{"formula": "α-Al2O3", "sg": "R-3c", "case": "Zn on Al's site next to interstitial H, charge +1, spin 1/2, about C1 symmetry, nucleus: H with 1 O at 0.99 Å, part of the defect, 2.52 Å from the atom with the most spin", "xc": "PBEsol on HSE06 geometries", "isotropic hyperfine constant a of the ¹H nucleus [MHz]": 0.26, "¹H anisotropic hyperfine constant b (A∥ = a + 2b) [MHz]": 2.19, "site spin magnetisation (Voronoi-cell integration) [electrons]": 0.000}
{"formula": "zinc-blende GaP", "sg": "F4̄3m, cubic", "case": "pair made of an interstitial H atom and Mg on the Ga site, charge -1, spin 1/2, about Cs symmetry, nucleus: H with 1 P at 1.55 Å and 1 Mg at 2.13 Å, part of the defect, 3.99 Å from the atom with the most spin", "xc": "PBEsol on HSE06 geometries", "remark": "this charge is never the stable one", "isotropic hyperfine constant a of the ¹H nucleus [MHz]": 303, "¹H anisotropic hyperfine constant b (A∥ = a + 2b) [MHz]": 0.00, "site spin magnetisation (Voronoi-cell integration) [electrons]": 0.178}
{"formula": "MgO", "sg": "Fm-3m", "case": "Na on Mg's site next to interstitial H, charge -1, spin 1/2, about C3v symmetry, nucleus: H with 1 Na at 1.84 Å, 3 Mg at 1.86 Å and 4 O at 1.95 to 2.00 Å, part of the defect and with the most spin", "xc": "HSE06", "remark": "this charge is never the stable one", "isotropic hyperfine constant a of the ¹H nucleus [MHz]": 1246, "¹H anisotropic hyperfine constant b (A∥ = a + 2b) [MHz]": -0.21, "site spin magnetisation (Voronoi-cell integration) [electrons]": 0.536, "atomic s spin population ρs (PAW sphere) [electrons]": 0.320, "p-orbital spin population in the atom's PAW sphere [electrons]": 0.001}
{"formula": "4H-SiC", "sg": "P6₃mc, hexagonal", "case": "pair made of an interstitial H atom and Be on the Si site, 4H polytype, charge 0, spin 1/2, on the quasi-cubic site of Si, about C1 symmetry, nucleus: H with 1 C at 1.08 Å, part of the defect, 2.45 Å from the atom with the most spin", "xc": "DD-PBE0 on HSE06 geometries", "isotropic hyperfine constant a of the ¹H nucleus [MHz]": 0.26, "¹H anisotropic hyperfine constant b (A∥ = a + 2b) [MHz]": 1.81, "site spin magnetisation (Voronoi-cell integration) [electrons]": 0.004}